Computed values

When a Ga dangling bond back-bonded to three N atoms near the interface of Si₃N₄ on the polar faces of GaN (in GaN, 0.6 Å from interface 1 (Si₃N₄ on Ga-face GaN(0001)), E_F at the GaN VBM, referenced to molecular H₂) is calculated with HISS (remark: one site in one model; not checked against measurements), the E_form(q = +1) with respect to the H-passivated site is -1.80 eV, the E_form(q = 0) with respect to the H-passivated site is 1.20 eV and the E_form(q = -1) with respect to the H-passivated site is 4.86 eV.
We ran r²SCAN on wurtzite ZnO with Ca on 25% of the cation sites ((0001) film at -1% biaxial strain, one quasi-random Zn36Ca12O48 cell) (remark: the same calculation in HSE06 missed its lab check) and found that its computed bandgap energy (counting any defect levels) is 1.94 eV.
We ran ωB97M-V//ωB97X-D3(BJ) on the gas-phase dissociative electron attachment e⁻ + CHF2CH2 → CHF2 + CH2⁻ (parent molecule: 2,2-difluoroethyl radical) (remark: not checked against measurements) and found that its minimum energy thermochemically required for the reaction at 0 K is 3.76 eV.
We ran harmonic transition-state theory on r2SCAN+rVV10//rev-vdW-DF2 on the reaction Ta((CH3)3CN)(N(CH3)2)2(NH3)* → Ta((CH3)3CN)(N(CH3)2)2* + NH3* on N-terminated ε-TaN(10-11) (remark: the same calculation in rev-vdW-DF2 missed its lab check on barriers) and found that its log10 of the forward rate coefficient in s⁻¹ at 200 °C is 10.3, its log10 of the forward rate coefficient in s⁻¹ at 300 °C is 10.9, its log10 of the forward rate coefficient in s⁻¹ at 400 °C is 11.4 and its log10(k_rev/s⁻¹) at 300 °C, per site at unit coverages is -3.8.
We ran r²SCAN on Zn diffusion along the Σ9 (221)[1-10] symmetric tilt grain boundary in fcc Al (remark: this method missed its lab check) and found that its ΔE for moving the solute from its most stable bulk Al site to the segregation site (negative = downhill) is -0.15 eV.
We ran r2SCAN+rVV10 on SiMe3(NHSiMe3) adsorbed on bare MgO(100) (coverage 0.71 per nm², intact) and found that its surface distortion energy is 0.01 eV, its energy cost of distorting the adsorbate from its free geometry to its adsorbed geometry is 0.06 eV, its adsorbate-surface interaction energy E_int at the adsorbed geometry is -0.79 eV and its E_ads,nl (nonlocal dispersion part of the adsorption energy) is -0.46 eV.
We ran RPBE on rescaled r2SCAN geometries on a freestanding 0.8-nm-diameter nanowire oriented along the [110] direction of IrAl (space group Pm3̄m, No. 221) (16-atom Al₈Ir₈ repeat unit) (remark: this method missed its lab check on elements' work functions) and found that its Φ is 4.36 eV.
When the reaction [C2H3O2]* + HfCl4 → Cl* + [C2H3O2]HfCl3 at a full inhibitor layer of acetic acid (bound by AcOH + OH* → C2H3O2* + H2O; 3.4 per nm²) on a-SiO₂ slab with 4.1 surface OH per nm² (1.45 nm² surface unit cell, gas-phase pressure of 10 Pa) is calculated with transition-state theory on rev-vdW-DF2//r2SCAN+rVV10 (remark: not checked against measurements; an unconfirmed saddle; one patch of a glass that a learned potential made; the slab has a lower form; with estimated vibrations), the log10[k(250 °C)/s⁻¹] for the adsorbed precursor state reacting is 1.3.
We ran r2SCAN ΔSCF on r2SCAN+rVV10 geometries on an O atom (bonded to H and C; donating an H bond to O) of intact adsorbed CF3COOH on Mo(110)-(2×1)-O (θ = 1/2, 3-fold hollow sites) (adsorbate coverage of 0.89 per nm²) (remark: not checked against measurements; at best metastable, as a reacted form is lower) and found that its O 1s BE shift (adsorbate-free surface WF added, ref. O bound to H and C in CF₃COOH gas) is -3.11 eV, its initial-state part of the O 1s shift (relative to O bonded to H and C in gaseous CF3COOH, after adding the adsorbate-free surface's work function) is 0.44 eV and its final-state (screening) part of the O 1s shift (relative to O bonded to H and C in gaseous CF3COOH, after adding the adsorbate-free surface's work function) is -3.55 eV.
When SiH₃ on Si-terminated t-WSi₂(112) (supercell area of 1.24 nm²) is calculated with optB88-vdW//rev-vdW-DF2 (remark: not checked against measurements), the average formation energy per adsorbate at a coverage of 7.2 nm⁻², relative to gas-phase SiH₄ and H₂ is -0.45 eV and the average formation energy per adsorbate at a coverage of 9.6 nm⁻², relative to gas-phase SiH₄ and H₂ is -0.13 eV.
We ran HISS on an O vacancy in amorphous In-Zn oxide (In:Zn = 5:1) (remark: a learned potential made the glass; not checked against measurements; some of its traps are shallow in r2SCAN, and may ionise in a larger cell) and found that its standard deviation over samples of the +2/0 transition level, between each charge's most stable site is 0.20 eV.
We ran ωB97M-V//ωB97X-D3(BJ) on gaseous Ti(NMe2)3⁻ (triplet, anion of: tris(dimethylamido)titanium) (remark: the singlet is spin-contaminated, so the true gap may differ much; a ground state's spin is unsure) and found that its triplet-to-singlet electronic energy change is 0.08 eV.
We ran ωB97M-V/SMD//B3LYP-D4 on yttrium–oxygen bond rupture by the combined action of HF and H₃O⁺ in water for the Y(OH)₂(H₂O)–OSi(OH)₃ cluster representing yttrium silicate (via initial addition of the incoming ligand to the metal, 1 M etchant as a preformed complex, 3 added explicit waters) (remark: this method missed its lab check; in ωB97M-V/SMD it lies below a neighboring minimum, so is no barrier from that side; includes the metal's uptake of water; the metal may hold too few waters; forms with a further bridge, which can be much lower, were left out) and found that its TS2 free energy vs. free reactants (2 H transfers, 25 °C) is -149.8 kJ/mol and its Gibbs energy ΔG of the Y–O bond-breaking transition state TS3 at 25 °C referenced to infinitely separated reactants is -136.7 kJ/mol.
We ran CCSD(T)//PBE0-D3(BJ) on the gas-phase reaction Al(N(CH3)2)F2 → AlHF2 + CH3NCH2 (remark: not checked against measurements) and found that its molar enthalpy of reaction at 298 K is 173.6 kJ/mol.
When the α-Al₂O₃(0001)-supported Sb_2 cluster (bare support) (lowest-energy geometry found, no chemical reaction with the support) is calculated with HSE06+D3(BJ)//r2SCAN+rVV10 (remark: the same calculation in r2SCAN+rVV10 missed its lab check; the flat form isn't level), the energy gain per atom on clustering of isolated adatoms (positive if clustering is favorable) is 1.07 eV, the adatom detachment energy (one atom, final state an isolated adatom) is 2.13 eV and the cohesive energy per atom of the adsorbed cluster, including its bonding to the surface, vs. free atoms (positive = bound) is 2.25 eV.
When an In atom (bonded to 5 O at 2.00 to 2.33 Å) in a-InGaZnO₄ at a low density of 5.24 g/cm³ (defect-free quenched configuration #5) is calculated with HSE06 on r2SCAN geometries (remark: such values missed their lab check, which had only other elements; a learned potential made the glass), the ¹¹⁵In nuclear quadrupole coupling constant (C_Q) is -347 MHz.
We ran PBEsol on a V_O defect in the Mo(110)–m-HfO₂(010)–Mo(110) sandwich (site coordinated to 2 Hf and 2 Mo, 1.6 Å from the electrode's surface plane at interface 1, 9.4×10¹³ cm⁻²) (remark: one site in one model) and found that its defect-to-electrode electron transfer (Bader charge analysis) is 0.86.
When an Ir_Ru center in B2 RuAl is calculated with RPBE (remark: not checked against measurements), the trace of the relaxation volume tensor is 0.0 Å³, the slope of the defect formation energy versus biaxial strain in the (001) plane (tensile positive) is 0 meV/% and the ∂E_form/∂ε for [100] uniaxial loading with free lateral relaxation, tensile strain positive is 0 meV/%.
When a Va_Ga center in cubic GaP (charge -2, spin 1/2, about C3v symmetry, nucleus: Ga with 4 P at 2.36 to 2.37 Å, 4.5 Å from the atom with the most spin, mean of 3 alike) is calculated with HSE06, the ∫(ρ↑ − ρ↓) dV over the atom's Voronoi cell is -0.001 electrons, the s-projected spin magnetization within the atom's PAW sphere is -0.001 electrons, the site-projected net spin of p character (PAW sphere) is -0.002 electrons and the d-orbital spin population in the atom's PAW sphere is 0.001 electrons.
We ran HSE06 on r2SCAN+rVV10 geometries on cubic zinc-blende Al₀.₇₅Sc₀.₂₅N with 4.17% of the cations substituted by La (zero pressure, one Al₃₄Sc₁₂La₂N₄₈ SQS) (remark: this method missed its lab check) and found that its computed bandgap energy (counting any defect levels) is 3.62 eV.
When the reaction LaI₂(OH)(g) → LaI(OH)(g) + I(g) is calculated with B2GP-PLYP-D3(BJ)//ωB97X-D3(BJ) (remark: not checked against measurements), the BDE(0 K) is 3.96 eV.
We ran r²SCAN on chlorine segregated at the Ir(111)∥N-terminated wz-AlN(0001̄) coincidence interface (lowest-energy interstitial position, area per solute 0.77 nm², commensurate at 4:3 surface cells, twist angle of 30°, in-plane strains of 1% and 1% in AlN) (remark: not checked against measurements; an idealized interface, with no sites tried inside the AlN) and found that its energy of the segregated solute minus that of the solute on a substitutional site in bulk Ir is -2.88 eV.
When the reaction 1/2 Cl2(g) → Cl(surface) on Ag(111) slab, initially bare, with Cl surface coverage of 20.8 atoms per square nanometre (0.86 nm² supercell) is calculated with r2SCAN+rVV10 (remark: this method missed its lab check; a rebuilt layer, which a real surface needn't reach), the mean energy change of the reaction on going from zero to this coverage is -1.41 eV and the average ΔE of reaction over the coverage range from 13.9 per nm² to the present coverage is -1.18 eV.
When an ordered monolayer of the phosphonic acid C6H2F5O3P (R-PO(OH)2 → RPO3H* + ½ H2, R = pentafluorophenyl) on adsorbate-free Cu(111) surface (2.6 molecules/nm², 1 per cell) is calculated with rev-vdW-DF2 (remark: this kind of calculation missed its lab check; such changes were mostly too negative), the WF shift vs. uncoated substrate is -0.13 eV.